Crystal	Symmetry	Case	Theory	Result
V54Be	P4/mmm	no spin	r²SCAN	density 6.29 g/cm³; cohesive energy 4.61 eV/atom; states at Fermi level 1.399 per eV per atom
tetragonal CoSb$_{2}$O$_{6}$	P4$_{2}$/mnm, #136	-	r²SCAN	net magnetic moment 0.00 μB per atom
orthorhombic CaCo$_{3}$Si$_{2}$	Imma, #74	-	r²SCAN	shear modulus 94 GPa; Young's modulus 232 GPa
V$_{4}$AlC$_{3}$ MAX phase (10$\bar{1}$0) surface	-	-	r²SCAN	work function 4.24 eV